Ti2SiGe3 (C2)
functional: PET-OMAD-S (machine-learned potential)
volume: 15.1 Å³ per atom